Calculated properties

| Crystal | Space group | experiment | Method | Remark | Result |
|---|---|---|---|---|---|
| SnU2Cs2Te6 | C2/m, no. 12 | - | HSE06 hybrid DFT | - | calculated direct band gap 1.51 eV |
| SrVO2(PO4) | P21/c | - | GW (G0W0 from r2SCAN) | - | calculated direct band gap 5.18 eV; Z(VBM) 0.76; Z_CBM 0.73; calculated band gap with SOC 5.08 eV; calculated direct band gap with SOC 5.18 eV |
| ordered Ba0.5Sr0.5F2 | P4/mmm, no. 123 | - | HSE06 hybrid DFT | - | calculated direct band gap 8.75 eV; calculated band gap with SOC 8.52 eV |
| V3Zn2O8 | P-1, no. 2 | - | HSE06 hybrid DFT | - | calculated direct band gap 2.63 eV |
| Na3AsS4 | P-42_1c, no. 114 | - | HSE06 hybrid DFT | - | calculated direct band gap 2.70 eV; calculated band gap with SOC 2.69 eV |
| RbWCl6 | C2/c | - | HSE06 hybrid DFT | - | calculated direct band gap 1.33 eV |
| Al2BaS4 | P4/nbm, no. 125 | Al2BaS4 (cubic, Pa-3): band gap = 4.1 eV | HSE06 hybrid DFT | - | calculated direct band gap 4.98 eV; calculated band gap with SOC 4.88 eV |
| Fe3LiO4 | P-1, no. 2 | - | HSE06 hybrid DFT | - | calculated direct band gap 1.40 eV |
| C3H7BaN3O3S3 | P2_1/c, no. 14 | - | r2SCAN+rVV10 | - | calculated direct band gap 2.94 eV |
| YDy2SmN4 | P2/m, no. 10 | - | HSE06 hybrid DFT | 4f levels left out | calculated direct band gap 0.83 eV |
| DyIBr2 | C2/m, no. 12 | - | HSE06 hybrid DFT | 4f levels left out | calculated direct band gap 4.41 eV; calculated band gap with SOC 3.92 eV; calculated direct band gap with SOC 4.28 eV |
| EuN2H6Cl2 | C2/m, no. 12 | - | HSE06 hybrid DFT | - | calculated direct band gap 2.83 eV |
| NiTmO3 | Pnma, no. 62 | - | HSE06 hybrid DFT | 4f levels left out | calculated direct band gap 0.15 eV |
| PtNa3F7 | Cm, no. 8 | - | HSE06 hybrid DFT | - | calculated direct band gap 4.42 eV; calculated band gap with SOC 4.41 eV; calculated direct band gap with SOC 4.48 eV |
| TiCrCs2S4 | Fddd, no. 70 | - | HSE06 hybrid DFT | - | calculated direct band gap 1.73 eV |
| CoAgTlCl4 | I-4, no. 82 | - | HSE06 hybrid DFT | - | calculated direct band gap 3.87 eV; calculated band gap with SOC 3.70 eV |
| WTlAsO6 | Ima2, no. 46 | - | r2SCAN meta-GGA | - | calculated direct band gap 3.08 eV; calculated band gap with SOC 2.84 eV |
| Hg2TlCs2F7 | I4/mmm, no. 139 | - | HSE06 hybrid DFT | - | calculated direct band gap 4.76 eV; calculated band gap with SOC 3.46 eV; calculated direct band gap with SOC 4.57 eV |
| ReEuSr2O6 | C2/m, no. 12 | - | HSE06 hybrid DFT | - | calculated direct band gap 0.41 eV |
| K2LiPS4 | Fddd | - | r2SCAN+rVV10 | - | calculated direct band gap 2.90 eV |
| NaCa2C3H | P4/mbm | - | HSE06 hybrid DFT | - | calculated direct band gap 2.58 eV; calculated band gap with SOC 2.06 eV |
| CdYCsF6 | Imma, no. 74 | - | HSE06 hybrid DFT | - | calculated direct band gap 6.47 eV; calculated band gap with SOC 6.36 eV |
| InOBr | Pmmn, no. 59 | - | HSE06 hybrid DFT | - | calculated direct band gap 3.51 eV; calculated band gap with SOC 3.23 eV; calculated direct band gap with SOC 3.38 eV |
| Dy4Si3S12 | P21/c | - | HSE06 hybrid DFT | 4f levels left out | calculated direct band gap 3.38 eV |